Simulation summary

We ran r2SCAN meta-GGA on the (11-20) face of Ni2In2Bi [P3m1, #156] (film thickness 4.4 Å) (remark: doubtful) and found that its density of states within about 0.2 eV of the Fermi level is 0.502 states/eV per atom.
We ran DFT-LDA on the (010) face of Rh4NiZn [C2/m, #12] (film thickness 3.9 Å) (remark: doubtful) and found that its density of states within about 0.2 eV of the Fermi level is 2.063 states/eV per atom.
When the (100) face of Y2GaSi2 [Immm, #71] (film thickness 8.0 Å) is calculated with r2SCAN meta-GGA, the density of states within about 0.2 eV of the Fermi level is 0.502 states/eV per atom.
When the (110) face of V3Ni2 [I4/mmm, #139] (film thickness 3.5 Å) is calculated with GGA-PBEsol, the density of states within about 0.2 eV of the Fermi level is 1.458 states/eV per atom.
We ran r2SCAN meta-GGA on the (10-11) face of GdGa2 [P6/mmm, #191] (film thickness 10.8 Å) and found that its density of states within about 0.2 eV of the Fermi level is 0.395 states/eV per atom, its spin polarisation near the Fermi level is 4.24 % and its largest spin moment on one atom is 7.164 μB.
We ran optB88-vdW on the (10-10) face of Ca6Pd2Ge [P-62m, #189] (film thickness 6.7 Å) and found that its density of states within about 0.2 eV of the Fermi level is 0.984 states/eV per atom.
We ran GGA-PBEsol on a (11-20)-oriented slab of Y2PtTe (thickness ≈ 10 Å, indices referred to the ordered cell, Ir substituted for the outermost Pt) and found that its density of states within about 0.2 eV of the Fermi level is 0.628 states/eV per atom.
We ran GGA-PBEsol on the (100) face of Hf2ZrN [Cmmm, #65] (film thickness 4.8 Å) and found that its density of states within about 0.2 eV of the Fermi level is 1.150 states/eV per atom.
When the (100) face of AgSn2Bi [P21/m, #11] (film thickness 7.9 Å) is calculated with WC, the density of states within about 0.2 eV of the Fermi level is 0.382 states/eV per atom.
When SrSn4 [Cmcm] is calculated with r2SCAN+SOC, the density of states within about 0.2 eV of the Fermi level is 0.467 states/eV per atom.
When SrFeB [P4/nmm, #129] is calculated with optB88-vdW, the density of states within about 0.2 eV of the Fermi level is 0.754 states/eV per atom, the spin polarisation near the Fermi level is -37.85 % and the largest spin moment on one atom is 0.694 μB.
When the (110) face of TiPd [P4/mmm, #123] (film thickness 3.9 Å) is calculated with SCAN+rVV10, the density of states within about 0.2 eV of the Fermi level is 1.627 states/eV per atom.